First-principles data

| Formula | Symmetry | Theory | n-type Schottky barrier height with Ru(0001) (r2SCAN with HSE06 band edges) [eV] | p-type Schottky barrier height with Ru(0001) (r2SCAN with HSE06 band edges) [eV] |
|---|---|---|---|---|
| ZrSi2O6 | C2/c, No. 15 | r2SCAN with HSE06's edges | 1.41 | 5.38 |